DFT results

At the r²SCAN shifted to the HSE06 gap level, KCN (R3m) shows a refractive index at 589 nm (across c) of 1.49 and a refractive index at 589 nm (along c) of 1.69. Experiment gives KCN (cubic, Fm-3m) a refractive index of 1.41 (at 589 nm).

At the r²SCAN shifted to the HSE06 gap level, V4MgS8 (P-1) shows a refractive index at 589 nm (at 51° from c) of 2.92, a refractive index at 589 nm (at 37° from a) of 3.95 and a refractive index at 589 nm (at 11° from b) of 4.16.

At the r²SCAN shifted to the HSE06 gap level, PdKF5 (C2/c) shows a refractive index at 589 nm (along b) of 1.64, a refractive index at 589 nm (at 16° from c) of 1.67 and a refractive index at 589 nm (at 54° from a) of 1.72.

At the r²SCAN+rVV10 shifted to the HSE06 gap level, C12H18O2S (P-1) shows a refractive index at 589 nm (at 50° from a) of 1.65, a refractive index at 589 nm (at 38° from b) of 1.69 and a refractive index at 589 nm (at 43° from c) of 1.79.